Task: estimate the r2SCAN+rVV10 result for C15H13NO5 (P1).
Answer: distance to the next valence band 0.07 eV